adsorbate-free Rh(111), surface Rh atom (bonded to 9 Rh, and to Si of the adsorbate; 0.1 Å above the adsorbate-free surface's top heavy atom; one of 2 alike) beside reacted SiH2I2 (split into SiH (on Rh), H (on Rh) and 2 × I (on Rh)), adsorbate coverage of 1.01 per nm² / r2SCAN ΔSCF on r2SCAN+rVV10 geometries (remark: its lab check passed, but had no case like this; other products may be lower) / binding energy of the Rh 3d5/2 photoemission line (zero at the Fermi level, calibrated using one measured line): 306.82 eV / Rh 3d5/2 binding energy shift relative to the substrate peak: -0.40 eV / initial-state contribution to the Rh 3d5/2 core-level shift relative to the substrate peak: -0.60 eV / final-state relaxation term in BE(Rh 3d5/2) − BE(substrate Rh 3d5/2): 0.20 eV